V4AlSe8 [F-43m]; DFT (PBEsol) (remark: doubtful: the average over energy may be far from the value at the Fermi level itself, and can even change the other way); spin polarisation near the Fermi level: -22.14 %
SnCdSSe, freestanding sheet, biaxial strain ε∥ = +1.6%; PW91; calculated energy gap: 0.90 eV
magnesium germanium nitride [P2_1/c], biaxial ε∥ = -2%, (010) plane; RPBE; direction-averaged hole mass mh (harmonic mean): 0.859 m₀; energy relative to the unstrained structure: 6.218 meV atom⁻¹; mean in-plane normal stress in the tension-positive convention: -3.641 GPa
Hf2P [P-62m], -1.5% biaxial strain in the (0001) plane; MS2; mean density of states in a window of roughly ±0.2 eV centred on EF: 0.525 states/eV per atom
InB2P3 [Imm2]; MACE-MPA-0 (machine-learned potential); volume: 15.3 Å3/atom
PdAg3 [I4/mmm], uniaxial [001] strain of +3%, laterally clamped; PET-OMat-S (machine-learned potential); lowest optical phonon frequency at Γ (imaginary shown as negative): 102.6 cm^-1
hexagonal molybdenum monophosphide, ε_[11-20] = +2.4%, uniaxial; PET-OMat-S (machine-learned potential); energy relative to the unstrained structure: 6.490 meV atom⁻¹; uniaxial stress (+ tensile, − compressive): 5.862 GPa
titanium(IV) sulfide [P-3m1], biaxial ε∥ = +3%, (0001) plane; DFT-LDA; average vF: 2.860 10⁵ m/s; energy relative to the unstrained structure: 17.82 meV atom⁻¹; mean in-plane normal stress in the tension-positive convention: 5.285 GPa